DFT results

* SnSiF₆ (space group P3, trigonal): r²SCAN mass per unit volume 4.02 g/cm^3, formation energy with respect to competing phases 28 meV per atom, crystal binding energy relative to isolated atoms 4.67 eV per atom
* LiTlI (space group P4/nmm, tetragonal): r²SCAN mass per unit volume 6.28 g/cm^3, formation energy with respect to competing phases 89 meV per atom, crystal binding energy relative to isolated atoms 2.48 eV per atom, D(EF) 0.20 per eV per atom